Within HSE06, Al3Co4W [No. 139] (using the WRu4Al3 cell parameters) (remark: doubtful; without LO-TO splitting) is found to have a highest-frequency Γ mode without LO–TO splitting of 298 cm⁻¹. Li7O2Cl3 [No. 139] was studied in r2SCAN, where its effective mass of electrons equals 0.56 mₑ. Within PBEsol, InAl3N4 [P3m1] (+2.4% biaxial strain in the (0001) plane, other dimensions held) is found to have an energy difference ΔE with respect to the unstrained lattice of 16.92 meV atom⁻¹ and an average in-plane stress (tensile positive) of 9.296 GPa. ordered CaSe0.5Te0.5 [No. 160] was studied in PET-OMAD-S (machine-learned potential), where its total-energy difference E − E_R-3m equals 69.81 meV atom⁻¹. Al4IrTi [No. 65] was studied in r2SCAN, where its density of states within about 0.2 eV of the Fermi energy equals 0.611 states/eV per atom. Al7P2AsSb4 [No. 160] was studied in vdW-DF-C09, where its calculated smallest direct gap equals 0.453 eV. Within EAM (force field), CoFe2 [No. 164] (-1.5% isotropic strain within the (0001) plane) (remark: without LO-TO splitting) is found to have a highest-frequency Γ mode without LO–TO splitting of 310 cm⁻¹. Cu4YCa [No. 216] was studied in HSE06, where its wavenumber of the lowest-lying optical phonon at the Brillouin zone centre (negative if imaginary) equals 82.20 cm⁻¹. ZnMgGeS4 [No. 82] (under uniaxial strain of -2.4% in the [110] direction) was studied in PBEsol, where its energy difference ΔE with respect to the unstrained lattice equals 2.480 meV atom⁻¹ and its axial stress under uniaxial loading (tensile positive) equals -1.580 GPa. ordered Sr0.5Ca0.5CuGa [No. 164] was studied in r2SCAN, where its cell volume per atom equals 22.0 Å^3/atom. MgSr2O2ClBr [No. 107] was studied in r2SCAN, where its wavenumber of the lowest-lying optical phonon at the Brillouin zone centre (negative if imaginary) equals 86.30 cm⁻¹, its average high-frequency dielectric constant equals 3.331, its orientationally averaged refractive index in the long-wavelength limit equals 1.825 and its Δn (n_e − n_o) equals 0.033. La6P2Se3S [C2] was studied in PET-OMAD-S (machine-learned potential), where its K_0 equals 74 GPa.